DFT results

r2SCAN gives Fe4Rh3 [C2/m, monoclinic] a largest site-resolved magnetic moment of 3.18 μ_B, a Js of 1.93 T, an absolute value of the spin polarization at EF of 54 % and an E(lowest non-FM order) − E(FM) of 97 meV per magnetic atom.

r2SCAN+U gives Gd7V8MoF48 [C2/m, monoclinic] (remark: the magnetic order is undecided) a largest site-resolved magnetic moment of 6.84 μ_B, a Js of 0.39 T and an E(lowest non-FM order) − E(FM) of -5 meV per magnetic atom.

HSE06+D3 gives Sc15In16ZrS48 [P1] (remark: the magnetic order is undecided) a largest site-resolved magnetic moment of 0.41 μ_B and a Js of 0.01 T.

r2SCANh predicts that CrVMoO7 [P-1] has a largest site-resolved magnetic moment of 2.35 μ_B, a Js of 0.00 T and an E(lowest non-FM order) − E(FM) of -6 meV per magnetic atom.